Simulation summary

formula  system  method  remark  surface stress along the cell's 5.08 Å edge (positive if tensile) [N/m]  surface stress perpendicular to the cell's 5.08 Å edge (positive if tensile) [N/m]  magnitude of the shear surface stress along the cell's 5.08 Å edge [N/m]
vacuum-separated ZrO2 (001) slab containing 6 cation planes and constructed from the tetragonal structure (space group P42/nmc)  hkl relative to a 3.6 Å × 3.6 Å × 5.2 Å cell, unpassivated  r2SCAN+rVV10  not checked against measurements  1.94  1.94  5.87